Simulation summary

optB88-vdW//r2SCAN+rVV10 gives (cyclopentadienyl)tris(dimethylamido)zirconium adsorbed on a full inhibitor layer of butanethiol (bound by BuSH → C4H9S* + ½ H2; 5.6 per nm²), less one molecule per cell, on clean TiN(100) surface (1.78 nm² of surface per supercell) (remark: not checked against measurements; its electronic state is in doubt; the reference layer relaxed to a lower form) an energy change on adsorption of the intact molecule (negative if bound) of -0.84 eV.
rev-vdW-DF2//r2SCAN+rVV10 gives methoxo(methyl)bis(methylcyclopentadienyl)hafnium adsorbed on amorphous InGaZnO4 with 6.9 OH per nm² (1.16 nm² cell) (remark: not checked against measurements; one patch of a glass that a learned potential made; the slab has a lower form) an energy change on adsorption of the intact molecule (negative if bound) of -1.36 eV.
optB88-vdW//r2SCAN+rVV10 predicts that the reaction C6H6O3P* + H* → PhPO3H2 at a full inhibitor layer of phenylphosphonic acid (bound by PhPO3H2 + OH* → PC6H6O3* + H2O; 3.4 per nm²) on a-SiO₂ with an OH site density of 4.1 sites/nm² (1.45 nm² of surface per supercell) (remark: r2SCAN+rVV10 missed its lab check on layers' densities and losses; one patch of a glass that a learned potential made; the saddle may be that of another motion; the slab has a lower form) has an activation barrier of 2.26 eV.
optB88-vdW//r2SCAN+rVV10 gives the reaction Mo(C6H6)* + H2 → MoH(C6H6)* + H* (with that H on an atom that held the fragment) on amorphous WO3 with 4.1 OH per nm² (a model of tungsten's native oxide), carrying the product of Mo(C6H6)2 → Mo(C6H6)* + C6H6 (1.46 nm² of surface per supercell) (remark: not checked against measurements; a higher saddle may lie on the way; a lower path may exist; a spin crossing wasn't calculated; its electronic state is in doubt; one patch of a glass that a learned potential made; the precursor's own reaction is doubtful) a transition-state energy relative to the adsorbed state of 0.99 eV and an apparent activation energy relative to the separated reactants of 0.86 eV.
transition-state theory on optB88-vdW//r2SCAN+rVV10 predicts that the reaction [C2H6N]* + MoCl5 → Cl* + [C2H6N]MoCl4 at a full inhibitor layer of (dimethylamino)trimethylsilane (bound by SiMe3(NMe2) + F* → C2H6N* + SiC3H9F; 2.5 per nm²) on amorphous HfO₂ with a surface F density of 6.7 nm⁻² (1.19 nm² surface unit cell, gas-phase pressure of 10 Pa) (remark: not checked against measurements; an unconfirmed saddle; one patch of a glass that a learned potential made; the slab has a lower form; with estimated vibrations) has an Arrhenius parameter Ea for the rate constant from the adsorbed state at 400 °C of 0.91 eV, a log10 k_fwd (k_fwd in s⁻¹, adsorbed reactant) at 400 °C of 4.3 and a log10 of the reaction probability per impingement at T = 400 °C of -5.3.
optB88-vdW//r2SCAN+rVV10 predicts that the reaction Hf(MeCp)2Me2 → C14H19Hf* + H* (by C-H scission; Hf(MeCp)2Me2 = dimethylbis(methylcyclopentadienyl)hafnium) at a full inhibitor layer of acetylacetone (enol) (bound by Hacac → C5H7O2* + ½ H2; 2.7 per nm²) on clean W(110) (1.48 nm² of surface per supercell) (remark: not checked against measurements) has an apparent activation energy relative to the separated reactants of 1.39 eV, a transition-state energy relative to the adsorbed state of 2.24 eV and a transition-state energy difference between the inhibited and uninhibited surfaces (inhibited − uninhibited, each at its best site) of 3.05 eV.
ωB97M-V//r2SCAN+rVV10 gives bis(ethylcyclopentadienyl)ruthenium adsorbed on a full inhibitor layer of (dimethylamino)trimethylsilane (bound by SiMe3(NMe2) + H* → SiC3H9* + C2H7N; 3.3 per nm²) on Si₀.₅Ge₀.₅(100) with OH on the Si end and H on the Ge end of each dimer, placed on alternate sides of the row (1.22 nm² of surface per supercell) (remark: not checked against measurements; one random arrangement of the alloy) an energy change on adsorption of the intact molecule (negative if bound) of -0.65 eV.
transition-state theory on ωB97M-V//r2SCAN+rVV10 gives the reaction Ru(dmpd)* + H2 → RuH(dmpd)* + H* (with that H on an atom that held the fragment) on β-Si3N4(0001) with 6.0 OH and 6.0 NH per nm², carrying the product of O-H* + Ru(dmpd)2 → O-Ru(dmpd)* + Hdmpd (1.50 nm² surface unit cell, gas-phase pressure of 10 Pa) (remark: not checked against measurements; the precursor's own reaction is doubtful; the product can fall back, so it assumes a further step that takes 1 s; the slab has a lower form) a log10 of the net turnover frequency in s⁻¹ at 150 °C, neglecting competing reactions of -12.7, a log10 of the net turnover frequency in s⁻¹ at 250 °C, neglecting competing reactions of -12.3, a log10 of the net turnover frequency in s⁻¹ at 350 °C, neglecting competing reactions of -12.1 and a log10 of the net turnover frequency in s⁻¹ at 450 °C, neglecting competing reactions of -11.9.
RPBE//r2SCAN+rVV10 gives the reaction Hf(OtBu)4 → Hf(OtBu)3* + OtBu* (Hf(OtBu)4 = tetrakis(tert-butoxo)hafnium) on Ru(0001) with a (2×2) overlayer of 0.25 ML O in hcp hollow sites (1.76 nm² of surface per supercell) (remark: r2SCAN+rVV10 missed its lab check on barriers; includes a rearrangement of the surface; the saddle covers only part of the step; the saddle may be that of another motion) a transition-state energy relative to the adsorbed state of 0.06 eV.
HSE06-D3(BJ)//r2SCAN+rVV10 predicts that the reaction C8H11O3Si* + H2 → C8H12O3Si + H* at a full inhibitor layer of trimethoxy(phenyl)silane (bound by SiPh(OMe)3 + H* → SiC8H11O2* + CH4O; 1.8 per nm²) on a-Al₂O₃ with an OH site density of 7.2 sites/nm² (1.11 nm² of surface per supercell) (remark: r2SCAN+rVV10 missed its lab check on layers' densities and losses; one patch of a glass that a learned potential made; other bonds change too; the slab has a lower form) has an E(adsorbed products) − E(separated reactants) of 1.13 eV, a ΔEr for non-interacting reactants going to non-interacting products of 3.04 eV and an E_des of the gaseous product of 1.91 eV.
rev-vdW-DF2//r2SCAN+rVV10 predicts that the reaction [C4H9S]* + Ru(tmm)(CO)3 → [C4H9S]Ru(tmm)(CO)2* + CO (Ru(tmm)(CO)3 = tricarbonyl(trimethylenemethane)ruthenium) at a full inhibitor layer of butanethiol (bound by BuSH + OH* → C4H9S* + H2O; 5.7 per nm²), less one molecule per cell, on wz-CoO(0001) with 5.7 bridging OH nm⁻², as a model of the native oxide on cobalt (1.40 nm² of surface per supercell) (remark: not checked against measurements; from a constrained structure, not a true saddle; this method nearly closes the oxide's gap) has an apparent activation energy relative to the separated reactants of 4.09 eV and a transition-state energy relative to the adsorbed state of 4.50 eV.
r2SCAN+rVV10 gives AlCl3 adsorbed on a full inhibitor layer of butanethiol (bound by BuSH → C4H9S* + ½ H2; 5.9 per nm²), less one molecule per cell, on clean Mo(110) (1.54 nm² of surface per supercell) (remark: not checked against measurements; it binds more strongly between the inhibitors) an energy change on adsorption of the intact molecule (negative if bound) of -0.50 eV.